Calculated properties

We ran r²SCAN on interstitial H paired with Cu substituting for Al in aluminum in #225 (pair at 1.80 Å in a cell of 108 lattice sites, no bridging host atoms, 3 Al in the first shell of H) and found that its relaxation volume difference ΔΩ_rel (pair minus sum of isolated defects) is 0.5 Å^3, its largest shift in position of any host atom is 0.07 Å, its Bader charge on Cu is -0.94 e, its minimum Cu-Al distance is 2.59 Å, its Cu off-site displacement is 0.29 Å and its Bader charge on H is -0.95 e. When interstitial N paired with Ti substituting for Ir in iridium in #225 (supercell of 108 sites, pair distance 4.22 Å, 1 shared host neighbour, N with 4 neighbouring Ir) is calculated with r²SCAN, the relaxation volume difference ΔΩ_rel (pair minus sum of isolated defects) is -0.1 Å^3, the largest shift in position of any host atom is 0.26 Å, the Bader charge on Ti is 1.58 e, the minimum Ti-Ir distance is 2.56 Å, the Ti off-site displacement is 0.04 Å and the Bader charge on N is -0.85 e. We ran r²SCAN on interstitial C paired with Ta substituting for Cu in copper in #225 (supercell of 108 sites, pair distance 1.98 Å, 4 shared host neighbours, C with 5 neighbouring Cu) and found that its relaxation volume difference ΔΩ_rel (pair minus sum of isolated defects) is 0.9 Å^3, its largest shift in position of any host atom is 0.17 Å, its Bader charge on Ta is 1.33 e, its minimum Ta-Cu distance is 2.56 Å, its Ta off-site displacement is 0.13 Å and its Bader charge on C is -1.15 e. We ran r²SCAN on interstitial H paired with Ti substituting for Mo in molybdenum in #229 (supercell of 108 sites, pair distance 3.61 Å, 1 shared host neighbour, H with 4 neighbouring Mo) and found that its relaxation volume difference ΔΩ_rel (pair minus sum of isolated defects) is 0.0 Å^3, its largest shift in position of any host atom is 0.08 Å, its Bader charge on Ti is 1.21 e, its minimum Ti-Mo distance is 2.73 Å, its Ti off-site displacement is 0.00 Å and its Bader charge on H is -0.53 e. We ran r²SCAN on the C_i–C_i defect pair in copper dialuminide in #140 (theta-phase structure, 96 sites per supercell, 3.16 Å from each other, 2 bridging host atoms, both C atoms 5-fold coordinated by aluminum) and found that its relaxation volume difference ΔΩ_rel (pair minus sum of isolated defects) is -1.8 Å^3, its largest shift in position of any host atom is 0.47 Å, its Bader charge on C is -2.78 e and its minimum C-Al distance is 1.95 Å.